Formula, Symmetry, Case, Method, Remark, Result, experiment
Mn6Te5S, R3, -0.8% axial strain in the [11-20] direction, r²SCAN+rVV10, -, max. atomic spin moment m_s 4.423 μB, -
Ba2FeTaO6, P4/mmm, "+1.6% biaxial strain in the (001) plane, other dimensions held", HSE12s, not the ground state, magnetization M 0.5 Bohr magnetons per atom, -
Li2MoSe4, Fd-3m, -, PET-OMAD-S (machine-learned potential), -, mean atomic volume 23 Å3/atom, -
Mo2CrPtN, P4/mmm, -, HSE12s, doubtful, max. atomic spin moment m_s 3.103 μB, -
Mo5Cu2, C2/m, -, optB88-vdW, doubtful: it includes the strain energy of another functional's geometry, ΔH_f 0.3 eV per atom, -
ordered Mg0.5Zn0.5O, P3m1, -, r2SCAN, -, mean atomic volume 12 Å3/atom, -
Pt7Ni5, Pmm2, -, r2SCAN, doubtful; without LO-TO splitting, maximum zone-center phonon frequency (no LO-TO splitting) 262 cm-1, -
GeAs4STe6, P-3m1, ε_biax = +1.5% in the (0001) plane, r²SCAN+rVV10, -, unit cell dimension a 4.073 angstrom; c lattice constant 22.66 angstrom; mass density 5.967 g/cc; mean nearest-neighbor separation 2.843 angstrom; shortest Te–X distance (X in the first shell) 2.827 angstrom; largest Te–ligand distance in the first coordination shell 3.002 angstrom, -
NbPt2, Fd-3m, -, HSE12, -, computed band gap 0.0 eV, -
Ti2InAl, P4/mmm, -, AM05, without LO-TO splitting, maximum zone-center phonon frequency (no LO-TO splitting) 330 cm-1, -
ZnTe, R-3m, -, mTASK, -, computed band gap 1.8 eV, "ZnTe (cubic, F-43m): band gap 2.26 eV (300 K)"
XeN2O4F2, P-1, -, LDA, doubtful: it includes the strain energy of another functional's geometry, ΔH_f -0.6 eV per atom, -
VPtSe3Te, Cm, -, r²SCAN+D3(BJ), -, ΔH_f -0.6 eV per atom, -
Ni3Ag3Ga2, Pmmm, -, SOGGA11, -, mean atomic volume 15 Å3/atom, -
TaNiTe5, Cmcm, -, rVV10, doubtful, mean density of states in a window of roughly ±0.4 eV centred on E_F 0.370 states/eV per atom, -
BiAsO4, I41/amd, on the lattice of BiTaO4, LC-ωPBE, -, strong optical absorption onset E_onset at 10 μm⁻¹ 9.627 eV; spectral reflectance at 589 nm 7.244 %; refractive index at 589 nm 1.736; imaginary part of the refractive index at 589 nm 0.000; refractive index at 193 nm 1.892; imaginary part of the refractive index at 193 nm 0.000, "unstrained BiAsO4 (tetrarooseveltite, scheelite type, I41/a): refractive index 2.2 (at 589 nm, mean index)"
SrCoSn2Ge, I4mm, -, r²SCAN+rVV10, -, ΔH_f -0.4 eV per atom, -
Cr2InTaO6, R3, -, HSE06, doubtful: this method may have relaxed the cell to another structure than the given one, computed band gap 0.8 eV, -
Na3SbTe4, I-43m, -, SevenNet-l3i5+D3(BJ) (machine-learned potential), -, mean atomic volume 29 Å3/atom, -
Fe4SnC2Se, P-6m2, at the lattice parameters of V4SnC2Se, WC, -, mean density of states in a window of roughly ±0.2 eV centred on E_F 0.934 states/eV per atom; spin polarization near the Fermi level -41.15 %; max. atomic spin moment m_s 2.032 μB, -
CoAl2SeO8, Cmmm, -, SevenNet-l3i5 (machine-learned potential), -, wavenumber of the lowest-lying optical phonon at the Brillouin zone centre (negative if imaginary) 141.9 cm-1, -
ordered CdSe0.5Te0.5, P-4m2, +2% axial strain in the [100] direction, r2SCAN, -, mean atomic volume 32 Å3/atom, -
UPdAl, P-62m, -, SevenNet-0 (machine-learned potential), -, "elastic stiffness coefficient c44 34.59 GPa; polycrystalline Poisson's ratio ν (Hill average) 0.401; v_L (polycrystal) 3.491 km/s; speed of sound (shear waves, polycrystal) 1.417 km/s; elastic-constant Debye temperature T_D 177.4 K", -
NbVRu3Si2, R3m, -, RPA@r²SCAN, -, ΔH_f -0.5 eV per atom, -